{"formula": "PSb", "sg": "R3m", "xc": "PBEsol", "volume per atom [A^3/atom]": 22}